First-principles data

DFT-r2SCAN run on Hf-Ti-Zn compound HfTi2Zn3 (No. 164) finished: free-carrier plasma frequency = 2.04 eV, vF,rms = 3.33 ×10⁵ m/s, product of electrical resistivity ρ and carrier mean free path λ = 40.8 ×10⁻¹⁶ Ω m², ħω_p,min = 2.03 eV, largest principal plasma frequency = 2.06 eV, ρλ product along the best axis = 40.7 ×10⁻¹⁶ Ω m²